First-principles data

CuI (space group P-3m1); r2SCAN+rVV10; vertical distance between the top and bottom atoms of a layer 3.81 angstrom; single-layer strain on separation from the parent crystal 0.0 %; layer-to-layer distance in the crystal 7.21 angstrom; shortest interlayer contact distance d<sub>min</sub> 4.14 angstrom
rhombohedral NbS<sub>2</sub> (space group R3m); r2SCAN+rVV10; vertical distance between the top and bottom atoms of a layer 3.12 angstrom; single-layer strain on separation from the parent crystal 0.0 %; layer-to-layer distance in the crystal 6.13 angstrom; shortest interlayer contact distance d<sub>min</sub> 3.57 angstrom
triclinic AsO<sub>2</sub> (space group P-1); r2SCAN+rVV10; vertical distance between the top and bottom atoms of a layer 3.67 angstrom; layer-to-layer distance in the crystal 5.23 angstrom; shortest interlayer contact distance d<sub>min</sub> 2.87 angstrom
monoclinic Cu<sub>2</sub>Se<sub>3</sub>Ti (space group P2<sub>1</sub>/m); r2SCAN+rVV10; vertical distance between the top and bottom atoms of a layer 3.35 angstrom; single-layer strain on separation from the parent crystal 0.0 %; layer-to-layer distance in the crystal 6.17 angstrom; shortest interlayer contact distance d<sub>min</sub> 3.61 angstrom